At the PBEsol level, monoclinic Zn2SnGeAs4 [Pc] (2/2 superlattice) (remark: doubtful: a label or description may not fit the structure that was computed) shows an E_form of -0.1 eV per atom.